Formula & Space group & Theory & Formation enthalpy [eV/atom] \\
\hline
YZrB$_4$ & Immm & SevenNet-0 (machine-learned potential) & -0.78 \\